Calculated properties

formula; method; valence band offset Ev(Ga2O3) − Ev(AlGa3N4) [eV]; conduction band offset Ec(Ga2O3) − Ec(AlGa3N4) [eV]
rhombohedral Ga2O3 (01-12)/monoclinic AlGa3N4 (010) [wurtzite (11-20)] heterojunction; r2SCAN+rVV10 with HSE06 band edges; -1.28; -0.376